Task: estimate the r2SCAN+rVV10 result for the calcium magnesium manganese phosphide CaMg$_{2}$Mn$_{6}$P$_{6}$ (P$\bar{3}$m1, #164).
Answer: atomic volume 18.0 Å³/atom

Q: What does r²SCAN give for the barium silver titanium selenide BaAg$_{2}$TiSe$_{4}$ (Ama2, #40)?
A: The atomic volume is 27.7 Å³/atom.

Q: What does PET-MAD, by classical dynamics give for cryolite (AlNa$_{3}$F$_{6}$) (element: Na, temperature: 600, vacancies: 2) (remark: an upper limit)?
A: The log10 Na self-diffusivity (or upper limit) in MD simulations with a universal machine-learned force field at T = 600 K and 2% Na-site vacancy concentration is -7.05 cm²/s and the log10 partial ionic conductivity of sodium at 600 K with 2% of Na sites unoccupied (MD with a universal ML force field, value or upper bound) is -2.07 S/cm.

Q: What does PBEsol+DMFT at 600 K with a fixed double counting give for V$_{2}$TiP$_{2}$S (P6$_{3}$/mmc, #194) (double counting: fixed, kelvin: 600)?
A: The DMFT magnetic-ion character of the band-edge states (lesser of the two edge values, 0 if there is no gap or a broad band defines it) is 0.0 %.

Q: What does r²SCAN give for the lutetium rhodium selenide LuRhSe$_{3}$ (Pnma, #62)?
A: The atomic volume is 20.4 Å³/atom.

Q: What does r²SCAN give for Cu$_{3}$SbS$_{4}$ (Pmn2$_{1}$, #31)?
A: The theoretical band gap is 0.00 eV.
Experimentally, Cu3SbS4 (famatinite, I-42m) has a band gap of 0.74 eV (298 K).

Q: What does HSE give for CsBrCl (I4/mmm, #139)?
A: The theoretical lowest direct bandgap is 3.30 eV.

Q: What does r²SCAN give for CdBa$_{2}$TeO$_{6}$ (Fm$\bar{3}$m, #225)?
A: The atomic volume is 14.7 Å³/atom.

Task: estimate the HSE result for NaBC$_{2}$O$_{6}$ (C2, #5).
Answer: theoretical lowest direct bandgap 8.21 eV

Q: What does r²SCAN give for Cs2Li5Zn2Cl11 (R3)?
A: The volumetric mass density is 2.53 g/cc, the formation energy with respect to competing phases is 54 meV per atom and the atomization energy per atom is 3.21 eV atom⁻¹.

Task: estimate the r2SCAN+U result for the calcium cobalt oxide CaCoO$_{2}$ (Fd$\bar{3}$m, #227).
Answer: E(lowest non-FM order) − E(FM) 2.5 meV per magnetic atom

Q: What does GGA-PBE give for the cobalt rhodium phosphide CoRhP (Pnma, #62)?
A: The formation energy is -0.62 eV atom⁻¹.